Simulation summary

When Pbcn V2C(010) on P63/mmc V2GaC(0001) is calculated with r2SCAN+rVV10, the work per unit area to separate the interface into two free surfaces is 5.12 J m⁻², the closest atomic contact across the interface is 2.12 angstrom and the interfacial contact potential is -1.22 eV. When tetragonal lanthanum copper oxyselenide (102) deposited on trigonal CaMg<sub>2</sub>Sb<sub>2</sub>(0001) is calculated with r2SCAN+rVV10, the work per unit area to separate the interface into two free surfaces is 0.888 J m⁻², the closest atomic contact across the interface is 1.99 angstrom and the interface dipole is -0.208 eV. We ran r2SCAN+rVV10 on F-43m ZnS(100) on I4/mmm Sr4P2O(001) and found that its work per unit area to separate the interface into two free surfaces is 1.27 J m⁻², its closest atomic contact across the interface is 2.26 angstrom and its interface dipole is 1.33 eV. We ran r2SCAN+rVV10 on cubic SrMg(110) deposited on titanium dioxide (101) (I4<sub>1</sub>/amd) and found that its closest atomic contact across the interface is 1.99 angstrom and its interface dipole is -2.08 eV.